With B3LYP-D4/C-PCM with 12 explicit outer waters, we obtain for [Hf(C2H2O3)(OH)2(H2O)3](aq) (pentagonal bipyramidal, singlet, ligand bound by 1 alcohol O and 1 carboxyl O; ligand, in any protonation state: glycolate) a mean bond length from Hf to the ligand's alcohol O of 2.077 Å, a ⟨r(Hf–O_carboxyl)⟩ of 2.209 Å, a mean Hf–O(hydroxo) distance of 2.075 Å, an average hafnium–water bond length of 2.293 Å, a nHB donated to outer-shell waters of 7 and a number of H-bonds accepted from outer-shell waters of 7. With B3LYP-D4/C-PCM with 12 explicit outer waters, we obtain for [Hf(C6H5O7)(OH)2(H2O)2]⁻ dissolved in water (capped octahedral, singlet, ligand bound by 1 alcohol O and 2 carboxyl O, protonated at carboxyl O; ligand, in any protonation state: citrate) a mean bond length from Hf to the ligand's alcohol O of 2.089 Å, a ⟨r(Hf–O_carboxyl)⟩ of 2.219 Å, a mean Hf–O(hydroxo) distance of 2.086 Å, an average hafnium–water bond length of 2.256 Å, a nHB donated to outer-shell waters of 4 and a number of H-bonds accepted from outer-shell waters of 9.